binary-encounter-Bethe (BEB) theory on Hartree-Fock orbitals with an ωB97M-V threshold predicts that gaseous GeMe(OMe) (name: methoxo(methyl)germanium) (remark: not checked against measurements) has a Maxwellian-averaged ionization rate coefficient at an electron temperature of 2 eV of 4.3e-16 m³/s, a Maxwellian-averaged ionization rate coefficient at an electron temperature of 3 eV of 2.8e-15 m³/s, a Maxwellian-averaged ionization rate coefficient at an electron temperature of 5 eV of 1.6e-14 m³/s and a Maxwellian-averaged ionization rate coefficient at an electron temperature of 10 eV of 7.8e-14 m³/s. binary-encounter-Bethe (BEB) theory on Hartree-Fock orbitals with an ωB97M-V threshold predicts that gaseous HfF3Cl (name: chlorotrifluorohafnium) (remark: not checked against measurements; Hartree-Fock's electronic state may differ from DFT's) has a Maxwellian-averaged ionization rate coefficient at an electron temperature of 2 eV of 5.8e-17 m³/s, a Maxwellian-averaged ionization rate coefficient at an electron temperature of 3 eV of 7.2e-16 m³/s, a Maxwellian-averaged ionization rate coefficient at an electron temperature of 5 eV of 6.5e-15 m³/s and a Maxwellian-averaged ionization rate coefficient at an electron temperature of 10 eV of 4.4e-14 m³/s.